Simulation summary

Q: What does optB88-vdW//rev-vdW-DF2 give for the surface step CH2CHC(O)CHCHCHCH* + O* → CH2CHC(O)CHCHCHC* + OH* on the (111) face of nickel (remark: the same calculation in rev-vdW-DF2 missed its lab check; close to its periodic image, so may depend on the cell's size)?
A: The activation barrier from the separately adsorbed reactants is 1.32 eV.

Q: What does LDA give for a (110) superlattice of perovskite SrTiO3 and BaTiO3 (1 and 1 cation planes in turn, stress-free, space group Pm, pseudocubic axes a ≤ b, single domain at 0 K and fixed strain) (remark: the same calculation in r2SCAN+rVV10 missed its lab check; the cell is polar, so this may be a frozen ferroelectric's response; omits the quantum motion that keeps real SrTiO3 non-polar)?
A: The lowest principal static permittivity is 113, the middle principal static permittivity is 212 and the highest principal static permittivity is 680.

Task: estimate the PBEsol + Boltzmann transport with a constant mean free path result for MgPt5As (space group P4/mmm) (r2SCAN structure) (remark: the same calculation in r2SCAN missed its lab check).
Answer: apparent carrier density from the size of the mean Hall coefficient at 295 K 1.38 ×10²² cm⁻³ and Hall mobility at 295 K per nm of mean free path 2.83 cm²/(V s)

Q: What does transition-state theory on r2SCAN+rVV10 give for ethanethiol adsorbed on pristine TiN(100) (1.16 nm² cell, gas at 10 Pa) (remark: not checked against measurements)?
A: The log10 of the equilibrium fractional coverage by the intact molecule, ignoring reactions (250 °C) is -4.8.